According to PET-OMAD-S (machine-learned potential), Hf$_2$TiSnZn$_2$N$_2$ (Amm2) (remark: doubtful: the cell and its end members may not have kept one structure) has a formation energy referenced to the Cmcm phases of HfTiZnN and HfSnZnN of 247.1 meV/atom.